## (100)-oriented Si0.5Ge0.5 with a bare surface (tilted dimers, p(2×2) superstructure), surface Ge atom (bonded to 3 Si, and to Si of the adsorbate; 0.5 Å below the adsorbate-free surface's top heavy atom) beside reacted SiCl4 (split into Cl3Si (on Ge) and Cl (on Si)), coverage 0.82 per nm²
r2SCAN ΔSCF on r2SCAN+rVV10 geometries results
remark: its lab check passed, but had no case like this; one random arrangement of the alloy; a 3p hole stands in for the 3d one; other products may be lower
core-level Ge 3d5/2 binding energy (from the vacuum level of the adsorbate-free surface, calibrated to one measured line): 34.12 eV
core-level Ge 3d5/2 binding-energy shift (relative to the substrate's own line): 0.20 eV
initial-state part of the Ge 3d5/2 shift (relative to the substrate's own line): 0.09 eV
final-state (screening) part of the Ge 3d5/2 shift (relative to the substrate's own line): 0.11 eV

## Ge(100)-p(2×2) (clean, buckled dimers), surface Ge atom (bonded to 4 Ge, and to Zr of the adsorbate; 1.7 Å below the adsorbate-free surface's top heavy atom) beside the adsorbed product of the step ZrCl4 → ZrCl3* + Cl*, coverage 0.78 per nm²
r2SCAN ΔSCF on r2SCAN+rVV10 geometries results
remark: its lab check passed, but had no case like this; a 3p hole stands in for the 3d one; the product may have lower forms
core-level Ge 3d5/2 binding energy (from the vacuum level of the adsorbate-free surface, calibrated to one measured line): 33.55 eV
core-level Ge 3d5/2 binding-energy shift (relative to the substrate's own line): -0.25 eV
initial-state part of the Ge 3d5/2 shift (relative to the substrate's own line): -0.25 eV
final-state (screening) part of the Ge 3d5/2 shift (relative to the substrate's own line): 0.00 eV

## adsorbate-free Cu (100) facet, Ge atom (in GeH3; bonded to 3 H, and to 4 Cu of the surface) of reacted GeH4 (split into GeH3 (on Cu) and H (on Cu)), coverage 0.99 per nm²
r2SCAN ΔSCF on r2SCAN+rVV10 geometries results
remark: its lab check passed, but had no case like this; a 3p hole stands in for the 3d one; other products may be lower
core-level Ge 3d5/2 binding energy (from the Fermi level, calibrated to one measured line): 29.59 eV